Computed values

- triclinic CaGe2O5 (P-1), -2.25% biaxial strain in the (001) plane, other dimensions held: hybrid DFT (HSE06) average nearest-neighbor distance 1.819 Å, distance from oxygen to the closest atom in its first coordination shell 1.729 Å, longest O bond length in the first coordination shell 1.934 Å